Calculated properties

- K3Sb7O9S3 (P63): AMSET (r2SCAN's bands fitted to HSE06's, with spin-orbit coupling) AMSET thermopower at 300 K for 10¹⁹ cm⁻³ hole doping 448 μV/K, polar optical phonon scattering rate of holes in the pure crystal at 300 K 392.8 per ps, relative contribution of polar optical phonons to hole scattering in the pure crystal at 300 K 97 %
- Ba2PI (R-3m), temperature: 300, bands: hse06, carriers: holes, doping: 19: AMSET without the carriers' screening of phonons (r2SCAN's bands fitted to HSE06's, with spin-orbit coupling) AMSET thermopower at 300 K for 10¹⁹ cm⁻³ hole doping 473 μV/K, (S²σ)_max for hole doping (AMSET, T = 300 K) 1.4 μW/(cm K²), AMSET best-axis power factor S²σ at optimal hole doping at 300 K 1.7 μW/(cm K²), p-type power factor anisotropy at 300 K (AMSET, best-axis peak over worst-axis value at the same doping) 2.3, figure of merit zT at 300 K and optimal hole doping, using an assumed value of κl 0.04
- Sc5Pt2Au3Sn3Sb2 (Imm2, no. 44), temperature: 300, bands: hse06, carriers: holes, doping: 19: AMSET without the carriers' screening of phonons (r2SCAN's bands fitted to HSE06's, with spin-orbit coupling) AMSET thermopower at 300 K for 10¹⁹ cm⁻³ hole doping 278 μV/K, (S²σ)_max for hole doping (AMSET, T = 300 K) 40.9 μW/(cm K²), AMSET best-axis power factor S²σ at optimal hole doping at 300 K 41.7 μW/(cm K²), p-type power factor anisotropy at 300 K (AMSET, best-axis peak over worst-axis value at the same doping) 1.1, figure of merit zT at 300 K and optimal hole doping, using an assumed value of κl 0.75
- GaAlN2 (Pmc21), temperature: 300, bands: hse06, carriers: holes, doping: 19: AMSET (r2SCAN's bands fitted to HSE06's, with spin-orbit coupling) AMSET thermopower at 300 K for 10¹⁹ cm⁻³ hole doping 421 μV/K, (S²σ)_max for hole doping (AMSET, T = 300 K) 33.5 μW/(cm K²), AMSET best-axis power factor S²σ at optimal hole doping at 300 K 36.9 μW/(cm K²), p-type power factor anisotropy at 300 K (AMSET, best-axis peak over worst-axis value at the same doping) 1.2, figure of merit zT at 300 K and optimal hole doping, using an assumed value of κl 0.54
- BaLaThCuAu2Bi4 (Cc, no. 9), temperature: 300, bands: hse06, carriers: holes, doping: 19: AMSET without the carriers' screening of phonons (r2SCAN's bands fitted to HSE06's, with spin-orbit coupling) AMSET thermopower at 300 K for 10¹⁹ cm⁻³ hole doping 238 μV/K, (S²σ)_max for hole doping (AMSET, T = 300 K) 32.2 μW/(cm K²), AMSET best-axis power factor S²σ at optimal hole doping at 300 K 52.6 μW/(cm K²), p-type power factor anisotropy at 300 K (AMSET, best-axis peak over worst-axis value at the same doping) 3.3, figure of merit zT at 300 K and optimal hole doping, using an assumed value of κl 0.44
- Y3Au3Bi4 (I-43d), temperature: 300, bands: hse06, carriers: holes, doping: 19: AMSET without the carriers' screening of phonons (r2SCAN's bands fitted to HSE06's, with spin-orbit coupling) AMSET thermopower at 300 K for 10¹⁹ cm⁻³ hole doping 465 μV/K, (S²σ)_max for hole doping (AMSET, T = 300 K) 107.0 μW/(cm K²), AMSET best-axis power factor S²σ at optimal hole doping at 300 K 107.0 μW/(cm K²), p-type power factor anisotropy at 300 K (AMSET, best-axis peak over worst-axis value at the same doping) 1.0, figure of merit zT at 300 K and optimal hole doping, using an assumed value of κl 1.44
- Te7S2 (C2, no. 5): AMSET without the carriers' screening of phonons (r2SCAN's bands fitted to HSE06's, with spin-orbit coupling) AMSET thermopower at 300 K for 10¹⁹ cm⁻³ hole doping 283 μV/K, polar optical phonon scattering rate of holes in the pure crystal at 300 K 28.3 per ps, relative contribution of polar optical phonons to hole scattering in the pure crystal at 300 K 69 %
- ZnSb2 (P21/c), temperature: 300, bands: hse06, carriers: holes, doping: 19: AMSET without the carriers' screening of phonons (r2SCAN's bands fitted to HSE06's, with spin-orbit coupling) AMSET thermopower at 300 K for 10¹⁹ cm⁻³ hole doping 258 μV/K, (S²σ)_max for hole doping (AMSET, T = 300 K) 31.4 μW/(cm K²), AMSET best-axis power factor S²σ at optimal hole doping at 300 K 71.7 μW/(cm K²), p-type power factor anisotropy at 300 K (AMSET, best-axis peak over worst-axis value at the same doping) 39.8, figure of merit zT at 300 K and optimal hole doping, using an assumed value of κl 0.71
- FeInGa2 (P21/c), temperature: 300, bands: hse06, carriers: holes, doping: 19: AMSET without the carriers' screening of phonons (r2SCAN's bands fitted to HSE06's, with spin-orbit coupling) AMSET thermopower at 300 K for 10¹⁹ cm⁻³ hole doping 356 μV/K, (S²σ)_max for hole doping (AMSET, T = 300 K) 31.1 μW/(cm K²), AMSET best-axis power factor S²σ at optimal hole doping at 300 K 46.0 μW/(cm K²), p-type power factor anisotropy at 300 K (AMSET, best-axis peak over worst-axis value at the same doping) 2.3, figure of merit zT at 300 K and optimal hole doping, using an assumed value of κl 0.70
- CaTi2O5 (Cmcm), temperature: 300, carriers: holes, doping: 19: AMSET in r2SCAN AMSET thermopower at 300 K for 10¹⁹ cm⁻³ hole doping 363 μV/K
- NaSrHgBi (P42/mmc, no. 131), temperature: 300, bands: hse06, carriers: holes, doping: 19: AMSET without the carriers' screening of phonons (r2SCAN's bands fitted to HSE06's, without spin-orbit coupling) AMSET thermopower at 300 K for 10¹⁹ cm⁻³ hole doping 231 μV/K, (S²σ)_max for hole doping (AMSET, T = 300 K) 32.5 μW/(cm K²), AMSET best-axis power factor S²σ at optimal hole doping at 300 K 41.2 μW/(cm K²), p-type power factor anisotropy at 300 K (AMSET, best-axis peak over worst-axis value at the same doping) 2.7, figure of merit zT at 300 K and optimal hole doping, using an assumed value of κl 0.39
- WZ aluminum arsenide, temperature: 300, bands: hse06, carriers: holes, doping: 19: AMSET (r2SCAN's bands fitted to HSE06's, with spin-orbit coupling) AMSET thermopower at 300 K for 10¹⁹ cm⁻³ hole doping 261 μV/K, (S²σ)_max for hole doping (AMSET, T = 300 K) 19.6 μW/(cm K²), AMSET best-axis power factor S²σ at optimal hole doping at 300 K 20.1 μW/(cm K²), p-type power factor anisotropy at 300 K (AMSET, best-axis peak over worst-axis value at the same doping) 1.1, figure of merit zT at 300 K and optimal hole doping, using an assumed value of κl 0.34